Simulation summary

PbSnSSe [R3m] by MACE-MPA-0 (machine-learned potential) → lowest zone-center optical phonon frequency (negative if imaginary) 25.09 cm⁻¹